DFT results

chalcopyrite MgSiAs2 [I-42d], (110) surface, 4.2 Å film by r2SCAN+rVV10 -> electron affinity 4.2 eV